Compound & Symmetry & System & Theory & Result \\
\hline
monoclinic Ca$_{2}$ScWO$_{6}$ & P2$_{1}$/c, #14 & - & r2SCAN+U & rms displacement along one axis at 0 K (Ca) 0.049 Å; rms displacement along one axis at 0 K (Sc) 0.039 Å; rms displacement along one axis at 0 K (W) 0.026 Å; rms displacement along one axis at 0 K (O) 0.057 Å \\
tetragonal La$_{3}$Ni$_{2}$B$_{2}$N$_{3}$ & I4/mmm, #139 & - & r2SCAN & phonon energy below which half of the resistivity at 77 K lies 18 meV \\
monoclinic YAg$_{3}$P$_{2}$S$_{8}$ & C2/c, #15 & at 300 K & r2SCAN & frequency below which heat is carried in 100 nm grains (50%) 26 cm-1; frequency below which heat is carried in 100 nm grains (90%) 97 cm-1 \\
orthorhombic chromium antimonate (CrSbO$_{4}$) & Cmmm, #65 & - & r2SCAN+U and HSE06 & static dielectric constant 10.4 \\